Calculated properties

AlGeTa4 (I422), bismuth-on-germanium substitution (Bi(Ge)), substitution level 1/4
functional: PBEsol
substitutional energy: 3.51 eV

TaPd6Bi (P4/mmm), Cd substituting for Pd (next to 8 Pd and 4 Ta), 1 in 24
functional: optPBE-vdW
remark: doubtful: it includes the strain energy of another functional's geometry
substitutional energy: 1.23 eV

chalcopyrite CuInSe2 (I-42d), As substituting for Se, 1 in 16
functional: PBEsol
substitutional energy: 0.98 eV

InNiSn (F-43m), cobalt-on-nickel substitution (Co(Ni)), substitution level 1/8
functional: r²SCAN
substitutional energy: 0.77 eV

Al8C3N4 (R-3m), tin-on-aluminum substitution (Sn(Al)) (next to 1 C and 3 N), substitution level 1/24
functional: SevenNet-l3i5 (machine-learned potential)
substitutional energy: 2.27 eV

zinc-blende ZnO, platinum-on-zinc substitution (Pt(Zn)), substitution level 1/16
functional: AM05
substitutional energy: 5.62 eV

stannite CZGeS, lead-on-germanium substitution (Pb(Ge)), substitution level 1/4
functional: SevenNet-l3i5 (machine-learned potential)
substitutional energy: 0.92 eV

Al2Cu2PtRhTi2 (P-4m2), silver-on-platinum substitution (Ag(Pt)), substitution level 1/4
functional: PBEsol
substitutional energy: 2.12 eV

zinc selenogallate (P-42m), arsenic-on-selenium substitution (As(Se)), substitution level 1/16
functional: PET-OMat-S (machine-learned potential)
substitutional energy: 1.53 eV

hexagonal GaO3Y (P6_3cm), rhodium-on-gallium substitution (Rh(Ga)), substitution level 1/6
functional: HSE06
substitutional energy: 4.02 eV

L21 AlNbRu2, silver-on-aluminum substitution (Ag(Al)), substitution level 1/8
functional: HSE06
substitutional energy: 4.39 eV

HfO8RuW2 (Cmm2), nitrogen-on-oxygen substitution (N(O)) (site 1 of 4), substitution level 1/16
functional: r²SCAN
substitutional energy: 2.65 eV

calcium subnitride (R-3m), oxygen-on-nitrogen substitution (O(N)), substitution level 1/16
functional: LDA
substitutional energy: -3.48 eV

Ti2NbIn (Fm-3m), Zn substituting for In, 1 in 8
functional: PBEsol
substitutional energy: 0.37 eV

CuPt6W (P4/mmm), nickel-on-copper substitution (Ni(Cu)), substitution level 1/4
functional: r²SCAN
substitutional energy: 0.25 eV

F5SrTi (C2/c), lead-on-titanium substitution (Pb(Ti)), substitution level 1/4
functional: r2SCAN+rVV10
remark: doubtful: it includes the strain energy of another functional's geometry
substitutional energy: 3.65 eV